Computed values

Compound & Space group & Case & experiment & Functional & Result \\
\hline
B1 BaSe & - & +1% (001) biaxial strain & unstrained BaSe (cubic, Fm-3m): density 5.02 g/cm³ (298 K) & GGA-PBEsol & density 5.008 g/cm³; mean distance to the nearest neighbour 3.269 Å; shortest distance from Se to its first shell of neighbours 3.269 Å; longest distance from Se to its first shell of neighbours 3.312 Å; strain normal to the (001) plane -0.291 % \\
SiC & No. 187 & - & SiC (phase not stated): density 3.2 g/cm³ (fibre) & GGA-PBEsol & density 3.049 g/cm³; mean distance to the nearest neighbour 1.758 Å; lattice constant a 3.068 Å; lattice constant c 5.358 Å; mean distance from the C site to its 4 nearest neighbours 1.827 Å \\
hexagonal close-packed Tc & - & - & density 11.5 g/cm³ (hex), a = 2.738, c = 4.393 Å (hcp (Mg type), 298 K) & GGA-PBEsol & density 11.61 g/cm³; mean distance to the nearest neighbour 2.688 Å; lattice constant a 2.725 Å; lattice constant c 4.358 Å; mean distance from the Tc site to its 12 nearest neighbours 2.706 Å \\
face-centered cubic K & - & - & K (Im-3m): density 0.865 g/cm³ (printed as specific gravity) & GGA-PBEsol & density 0.912 g/cm³; mean distance to the nearest neighbour 4.651 Å; lattice constant a 6.578 Å; shortest distance from K to another atom 4.651 Å \\
TaNbIr6 & No. 225 & - & - & GGA-PBEsol & density 20.23 g/cm³; mean distance to the nearest neighbour 2.746 Å; lattice constant a 7.768 Å; mean distance from Ta to its 12 nearest neighbours 2.746 Å; mean distance from Nb to its 12 nearest neighbours 2.746 Å \\
TaRu2Al & No. 123 & - & - & GGA-PBEsol & density 11.87 g/cm³; mean distance to the nearest neighbour 2.651 Å; lattice constant a 4.292 Å; lattice constant c 3.113 Å; mean distance from the Ta site to its 8 nearest neighbours 2.651 Å \\
TiCuAl & No. 107 & - & - & GGA-PBEsol & density 5.442 g/cm³; mean distance to the nearest neighbour 2.586 Å; lattice constant a 2.830 Å; lattice constant c 10.55 Å; mean distance from the Ti site to its 14 nearest neighbours 2.857 Å \\
LiRuAl2 & No. 225 & - & - & GGA-PBEsol & density 5.033 g/cm³; mean distance to the nearest neighbour 2.589 Å; lattice constant a 5.979 Å; mean distance from the Al site to its 8 nearest neighbours 2.589 Å \\